Calculated properties

Compound	System	Theory	Remark	Result
CoAl(110) slab with one C atom substituted at the Al site 4.1 Å below its Al/Co-terminated surface	structural relaxation displaces carbon from the site	rev-vdW-DF2	-	signed vertical distance of C above the clean slab's top atoms -3.43 Å; C displacement from the ideal lattice site 1.03 Å; C–Co nearest-neighbour distance 1.86 Å; C–Al nearest-neighbour distance 2.09 Å; atoms-in-molecules (AIM) charge of carbon -0.94 e; maximal displacement magnitude among host atoms 0.28 Å
one C-for-Si substitution 2.5 Å deep in tetragonal WSi$_{2}$(112) with Si termination	-	rev-vdW-DF2	-	signed vertical distance of C above the clean slab's top atoms -2.87 Å; C displacement from the ideal lattice site 0.66 Å; C–Si nearest-neighbour distance 1.95 Å; C–W nearest-neighbour distance 2.23 Å; atoms-in-molecules (AIM) charge of carbon -1.68 e; maximal displacement magnitude among host atoms 1.06 Å
C in place of one Ru atom 4.4 Å below the Ru(10-11) surface	C relaxes off the site	rev-vdW-DF2	-	signed vertical distance of C above the clean slab's top atoms -4.17 Å; C displacement from the ideal lattice site 1.61 Å; C–Ru nearest-neighbour distance 1.98 Å; atoms-in-molecules (AIM) charge of carbon -0.68 e; maximal displacement magnitude among host atoms 0.10 Å
one C atom filling a single Ni vacancy 4.3 Å beneath the Al-terminated (100) facet of NiAl	structural relaxation displaces carbon from the site	rev-vdW-DF2	run without spin, though it may be magnetic	signed vertical distance of C above the clean slab's top atoms -2.84 Å; C displacement from the ideal lattice site 1.46 Å; C–Ni nearest-neighbour distance 1.98 Å; C–Al nearest-neighbour distance 2.00 Å; atoms-in-molecules (AIM) charge of carbon -2.37 e; maximal displacement magnitude among host atoms 0.51 Å
C substituting for one Rh atom at a depth of 4.3 Å in Al/Rh-terminated RhAl(110)	structural relaxation displaces carbon from the site	rev-vdW-DF2	-	signed vertical distance of C above the clean slab's top atoms -3.50 Å; C displacement from the ideal lattice site 1.15 Å; C–Al nearest-neighbour distance 2.06 Å; C–Rh nearest-neighbour distance 2.09 Å; atoms-in-molecules (AIM) charge of carbon -2.00 e; maximal displacement magnitude among host atoms 0.27 Å
interstitial carbon in the subsurface region of stepped Mo(321)	1.8 C/nm², most stable site at depth ≤ 2.15 Å	rev-vdW-DF2	-	signed vertical distance of C above the clean slab's top atoms -2.56 Å; C–Mo nearest-neighbour distance 1.98 Å; atoms-in-molecules (AIM) charge of carbon -1.36 e
single C-for-Ni substitution (site depth 3.8 Å) in Ni-terminated δ-Ni$_{2}$Si(100)	cell edges b₀ < a₀ < c₀, C sits off the site in the optimized structure	rev-vdW-DF2	-	signed vertical distance of C above the clean slab's top atoms -1.70 Å; C displacement from the ideal lattice site 2.09 Å; C–Ni nearest-neighbour distance 1.91 Å; C–Si nearest-neighbour distance 2.05 Å; atoms-in-molecules (AIM) charge of carbon -1.00 e; maximal displacement magnitude among host atoms 0.77 Å
C in place of one Si atom 1.4 Å below the Si-terminated NiSi2(111) surface	C relaxes off the site	rev-vdW-DF2	metastable, as a structure with a displaced host atom lies lower	signed vertical distance of C above the clean slab's top atoms 0.61 Å; C displacement from the ideal lattice site 2.35 Å; C–Si nearest-neighbour distance 1.82 Å; C–Ni nearest-neighbour distance 1.89 Å; atoms-in-molecules (AIM) charge of carbon -1.69 e; maximal displacement magnitude among host atoms 0.27 Å
substitutional C at a site 3.9 Å below the Pd(100) surface	structural relaxation displaces carbon from the site	rev-vdW-DF2	-	signed vertical distance of C above the clean slab's top atoms -1.69 Å; C displacement from the ideal lattice site 2.19 Å; C–Pd nearest-neighbour distance 1.94 Å; atoms-in-molecules (AIM) charge of carbon -0.22 e; maximal displacement magnitude among host atoms 0.25 Å
NiSi(010) slab with one C atom substituted at the Ni site 0.1 Å below its Ni/Si-terminated surface	cell edges b₀ < a₀ < c₀, C sits off the site in the optimized structure	rev-vdW-DF2	a host atom moved far off its site	signed vertical distance of C above the clean slab's top atoms 0.27 Å; C displacement from the ideal lattice site 1.78 Å; C–Si nearest-neighbour distance 1.85 Å; C–Ni nearest-neighbour distance 2.11 Å; atoms-in-molecules (AIM) charge of carbon -2.17 e; maximal displacement magnitude among host atoms 1.45 Å
C in place of one Co atom 1.9 Å below the Co/Si-terminated CoSi2(110) surface	-	rev-vdW-DF2	-	signed vertical distance of C above the clean slab's top atoms -2.11 Å; C displacement from the ideal lattice site 0.40 Å; C–Si nearest-neighbour distance 2.02 Å; atoms-in-molecules (AIM) charge of carbon -2.27 e; maximal displacement magnitude among host atoms 0.50 Å
ferromagnetic Ni(111) with one Ni atom at a depth of 2.0 Å replaced by C	structural relaxation displaces carbon from the site	rev-vdW-DF2	-	signed vertical distance of C above the clean slab's top atoms -0.91 Å; C displacement from the ideal lattice site 1.77 Å; C–Ni nearest-neighbour distance 1.80 Å; atoms-in-molecules (AIM) charge of carbon -0.59 e; change in the slab's magnetic moment -3.1 μB; maximal displacement magnitude among host atoms 0.16 Å